## LaPd3P2 (#12)
r2SCAN results
B0: 137 GPa

## BaEr2NiO5 (#71)
r²SCAN+U results
B0: 152 GPa

## La3AlGe3 (#44)
r²SCAN+rVV10 results
B0: 71 GPa

## ullmannite-type IrSbSe
r²SCAN+rVV10 results
B0: 148 GPa

## monoclinic copper germanium sulphide
r²SCAN+rVV10 results
B0: 86 GPa

## Sc3CoGa3 (#12)
r2SCAN results
B0: 88 GPa

## BiGeTe3 (#148)
r2SCAN results
B0: 16 GPa

## Sr24MnHf3O32 (Pm-3m)
r2SCAN results
B0: 95 GPa

## ScInS3 (#12)
r²SCAN+rVV10 results
B0: 64 GPa

## chalcopyrite copper aluminium disulphide
r2SCAN results
B0: 88 GPa
experiment: bulk modulus = 94 GPa (chalcopyrite)

## CaNi4Ga2 (#136)
r2SCAN results
B0: 129 GPa

## defect chalcopyrite HgGa2Te4 (I-4)
r²SCAN+rVV10 results
B0: 34 GPa

## SmMnSi2 (#63)
r2SCAN results
B0: 89 GPa

## Np2Ir3Ge (#194)
r2SCAN results
B0: 181 GPa

## CrHf15O32 (P1)
r2SCAN results
B0: 181 GPa

## Zr6PdBi2 (#189)
r2SCAN results
B0: 114 GPa

## TiNb2C2 (#15)
PBEsol results
B0: 216 GPa

## Zr2CoCuSn2 (#115)
r2SCAN results
B0: 125 GPa

## In3Te2 (R-3m)
r²SCAN+rVV10 results
B0: 37 GPa

## AgBiPtS2 (#36)
r2SCAN results
B0: 83 GPa

## Cs2CaTe2 (#72)
r2SCAN results
B0: 14 GPa

## In4GeSb2Te (#121)
r2SCAN results
B0: 43 GPa

## CsK4Bi4 (C2/m)
r²SCAN+rVV10 results
B0: 14 GPa

## TiVO3 (#161)
r²SCAN+U+rVV10 results
B0: 203 GPa

## RbInTe2 (I4/mcm)
r²SCAN+rVV10 results
B0: 21 GPa

## Sr(N3)Cl (P21/m)
r2SCAN results
B0: 46 GPa

## B2 MnNi (Pm-3m)
r2SCAN results
B0: 151 GPa

## Mg5GaSn (#12)
r2SCAN results
B0: 49 GPa

## Mn2B3 (#63)
r²SCAN+rVV10 results
B0: 230 GPa

## rock-salt neodymium monotelluride
PBEsol results
B0: 66 GPa

## L21 Ru2NbAl
r²SCAN+rVV10 results
B0: 254 GPa

## MgZnSn (#216)
r2SCAN results
B0: 57 GPa